Calculated properties

* tetragonal InAl2PAs2 in I-4m2, tetragonal: GFN1-xTB (tight binding) shear modulus (VRH average) 17.27 GPa, VRH Young's modulus 47.58 GPa, C11 100.5 GPa, C12 40.71 GPa, C13 55.06 GPa, C33 80.44 GPa
* Ti2HgCl4 in C2/m: rVV10 shear modulus (VRH average) 10.28 GPa, VRH Young's modulus 26.54 GPa, polycrystalline Poisson's ratio ν (Hill average) 0.291, polycrystalline P-wave velocity 2.890 km/s, transverse sound velocity vt of the polycrystalline aggregate 1.570 km/s
* Ba2SrSO6 in Fm-3m: PET-OMAD-S (machine-learned potential) shear modulus (VRH average) 64.32 GPa, VRH Young's modulus 163.6 GPa, polycrystalline Poisson's ratio ν (Hill average) 0.272, polycrystalline P-wave velocity 5.833 km/s, transverse sound velocity vt of the polycrystalline aggregate 3.264 km/s, θD from elastic constants 454.4 K
* Sr2Au3Si in R-3m: PET-OMat-S (machine-learned potential) shear modulus (VRH average) 16.48 GPa, VRH Young's modulus 45.14 GPa, C11 81.09 GPa, C12 48.85 GPa, C13 41.30 GPa, C33 93.72 GPa
* monoclinic lutetium niobate in P21/c, monoclinic: GGA-PBEsol shear modulus (VRH average) 89.41 GPa, VRH Young's modulus 231.7 GPa, polycrystalline Poisson's ratio ν (Hill average) 0.296, polycrystalline P-wave velocity 6.510 km/s, transverse sound velocity vt of the polycrystalline aggregate 3.506 km/s
* Mg2Cd3S5 in I-4m2: GGA-PBEsol shear modulus (VRH average) 17.73 GPa, VRH Young's modulus 48.43 GPa, C11 90.96 GPa, C12 37.94 GPa, C13 53.52 GPa
* Cs2CdTe2 in Ibam: PET-MAD-S 1.6 (machine-learned potential) shear modulus (VRH average) 6.02 GPa, VRH Young's modulus 15.93 GPa, polycrystalline Poisson's ratio ν (Hill average) 0.322, polycrystalline P-wave velocity 2.238 km/s, transverse sound velocity vt of the polycrystalline aggregate 1.147 km/s, θD from elastic constants 106.8 K
* orthorhombic Mg2Hg2TeSe3 in Fmm2, orthorhombic: PET-MAD-S 1.6 (machine-learned potential) shear modulus (VRH average) 13.95 GPa, VRH Young's modulus 37.86 GPa, highest Γ-point phonon frequency of the simulation cell 275.4 cm⁻¹, mixing enthalpy with respect to P-4m2 MgHgTe2 and P-4m2 MgHgSe2 8.554 meV atom⁻¹, polycrystalline Poisson's ratio ν (Hill average) 0.356, polycrystalline P-wave velocity 3.308 km/s
* trigonal CsAgSiF6 in P312, trigonal: PET-MAD-S 1.6 (machine-learned potential) shear modulus (VRH average) 7.21 GPa, VRH Young's modulus 19.95 GPa, C11 51.81 GPa, C12 43.90 GPa, C13 16.26 GPa, C33 29.30 GPa
* trigonal MgAs2O6 in P-31m, trigonal: GGA-PBEsol shear modulus (VRH average) 83.00 GPa, VRH Young's modulus 208.8 GPa, C11 354.7 GPa, C12 137.5 GPa, C13 56.13 GPa
* monoclinic LaCuSe2 in C2/m, monoclinic: PET-OMAD-S (machine-learned potential) shear modulus (VRH average) 11.87 GPa, VRH Young's modulus 32.80 GPa, polycrystalline Poisson's ratio ν (Hill average) 0.381, polycrystalline P-wave velocity 3.214 km/s, transverse sound velocity vt of the polycrystalline aggregate 1.407 km/s, θD from elastic constants 161.9 K
* orthorhombic Ta3Cu in Cmmm, orthorhombic: PET-OMAD-S (machine-learned potential) shear modulus (VRH average) 49.00 GPa, VRH Young's modulus 134.6 GPa, polycrystalline Poisson's ratio ν (Hill average) 0.374, polycrystalline P-wave velocity 3.953 km/s, transverse sound velocity vt of the polycrystalline aggregate 1.776 km/s, θD from elastic constants 235.7 K